First-principles data

1. 4H-SiC (space group P6_3mc, No. 186), substitutional oxygen on the carbon site, 4H structure, h site of the C sublattice, defect charge +2, 1 × 10^20 defects per cm³, scattering by free carriers omitted, mean over directions: r2SCAN + T-matrix and Boltzmann transport (remark: this method missed its lab check on dopants that give free carriers; the defect's scattering is probably a little low) phonon thermal conductivity at 200 K 426 W m⁻¹ K⁻¹, phonon thermal conductivity at 400 K 171 W m⁻¹ K⁻¹, phonon thermal conductivity at 600 K 112 W m⁻¹ K⁻¹
2. AlAs, hydrogen interstitial, q = -1, defect density 1×10²⁰ cm⁻³, without phonon-carrier scattering: r2SCAN + T-matrix and Boltzmann transport (remark: this method missed its lab check on dopants that give free carriers; the defect's scattering is probably a little low) phonon thermal conductivity at 200 K 62.4 W m⁻¹ K⁻¹, phonon thermal conductivity at 400 K 35.3 W m⁻¹ K⁻¹, phonon thermal conductivity at 600 K 25.1 W m⁻¹ K⁻¹